Computed values

HSE gives monoclinic Mn2 Ni1 O16 Pt1 S4 (No. 12) a largest atomic spin magnetic moment of 4.550 μ_B. Hartree-Fock predicts that cadmium at the aluminum position (site 2 of 2) in rhombohedral Al2 In1 N3 (No. 146) (substitution level 1/8) has a largest atomic spin magnetic moment of 0.371 μ_B. r²SCAN gives tin at the carbon position (site 6 of 6) in monoclinic C3 Ge1 Si1 (No. 8) (substitution level 1/18) a substitution energy E_sub of 0.55 eV. WC gives a neutral gold-on-lanthanum antisite defect in trigonal Au3 La2 Zn6 (No. 157) (periodic cell with 33 atoms) a density of states N(E) averaged over approximately EF ± 0.4 eV of 0.512 states/eV per atom.